Computed values

r²SCAN shifted to the HSE06 gap run on SnPd₂BaS₄ [C2] finished: direct absorption onset at α = 10 μm⁻¹ = 1.75 eV, η_max of an ideal 0.5 μm thick solar cell (direct transitions only) = 19.3 %
r²SCAN+rVV10 shifted to the HSE06 gap run on Rb4MgCd3Cl12 [Im-3m] finished: direct absorption onset at α = 10 μm⁻¹ = 5.87 eV, direct absorption coefficient at 589 nm = 0.00 per μm, η_max of an ideal 0.5 μm thick solar cell (direct transitions only) = 0.0 %